Calculated properties

1. In-Ga-O in the amorphous phase (In:Ga at. ratio 1:5), In atom (bonded to 6 O; 2.40 Å from the defect) at interstitial H (charge +1; as a hydroxyl; nearest metals Ga at 2.3 Å, In at 2.4 Å, Ga at 2.5 Å, In at 2.7 Å and Ga at 2.8 Å): LAK on r2SCAN geometries (remark: such values missed their lab check, which had only other elements; a learned potential made the glass; the sign means little, as η is near 1) nuclear quadrupole interaction constant C_Q(¹¹⁵In) -231 MHz
2. amorphous In2O3, In atom (bonded to 6 O at 2.09 to 2.25 Å), pristine structure from quench run 7: LAK on r2SCAN geometries (remark: such values missed their lab check, which had only other elements; a learned potential made the glass) nuclear quadrupole interaction constant C_Q(¹¹⁵In) -116 MHz
3. amorphous In-Zn oxide (In:Zn = 1:1), In atom (bonded to 6 O; 2.65 Å from the defect) at interstitial H (charge -1; as H on metal; nearest metals In at 1.9 Å, In at 2.0 Å, In at 2.6 Å, In at 3.2 Å and In at 3.5 Å): r²SCAN (remark: such values missed their lab check, which had only other elements; a learned potential made the glass; usually not the lowest form at this charge) nuclear quadrupole interaction constant C_Q(¹¹⁵In) -91 MHz, quadrupolar asymmetry 0.75
4. In-Zn-O in the amorphous phase (In:Zn at. ratio 5:1), In atom (bonded to 4 O; 3.24 Å from the defect) at an O vacancy (charge +2; the missing O was bonded to 3 In; nearest metals In at 2.3 Å, In at 2.5 Å, In at 2.8 Å, In at 3.2 Å and In at 3.2 Å): HSE06 on r2SCAN geometries (remark: such values missed their lab check, which had only other elements; a learned potential made the glass) nuclear quadrupole interaction constant C_Q(¹¹⁵In) 280 MHz
5. In-Zn-O in the amorphous phase (In:Zn at. ratio 2:1), In atom (bonded to 5 O; 3.17 Å from the defect) at interstitial H (charge -1; as a hydroxyl; nearest metals In at 2.6 Å, In at 2.8 Å, In at 2.8 Å, In at 2.8 Å and In at 3.2 Å): HSE06 on r2SCAN geometries (remark: such values missed their lab check, which had only other elements; a learned potential made the glass; it may ionize in a larger cell; metals trap two of the electrons, and in HSE06 such forms are almost never as stable as charge +1; includes a lasting rearrangement of the glass) nuclear quadrupole interaction constant C_Q(¹¹⁵In) 179 MHz
6. In-Zn-O in the amorphous phase (In:Zn at. ratio 1:5), In atom (bonded to 6 O; 3.84 Å from the defect) at interstitial H (charge +1; as a hydroxyl; nearest metals Zn at 2.4 Å, Zn at 2.4 Å, Zn at 2.5 Å, Zn at 2.6 Å and Zn at 2.7 Å): HSE06 on r2SCAN geometries (remark: such values missed their lab check, which had only other elements; a learned potential made the glass; includes a lasting rearrangement of the glass) nuclear quadrupole interaction constant C_Q(¹¹⁵In) 85 MHz
7. amorphous In-Ga-Zn oxide (In:Ga:Zn = 3:2:1), In atom (bonded to 6 O; 2.85 Å from the defect) at interstitial H (charge +1; as a hydroxyl; nearest metals Ga at 2.4 Å, In at 2.5 Å, In at 2.8 Å, In at 2.9 Å and In at 3.0 Å): HSE06 on r2SCAN geometries (remark: such values missed their lab check, which had only other elements; a learned potential made the glass) nuclear quadrupole interaction constant C_Q(¹¹⁵In) 205 MHz
8. amorphous phase of In-Ga-Zn-O with 4:1:1 cation stoichiometry, In atom (bonded to 6 O; 3.81 Å from the defect) at two interstitial H from a split H2 (charge 0; as one H on metal and a hydroxyl; the metals nearest to either H are In at 1.8 Å, In at 2.6 Å, In at 2.6 Å, In at 2.6 Å and In at 2.7 Å): LAK on r2SCAN geometries (remark: such values missed their lab check, which had only other elements; a learned potential made the glass) nuclear quadrupole interaction constant C_Q(¹¹⁵In) -113 MHz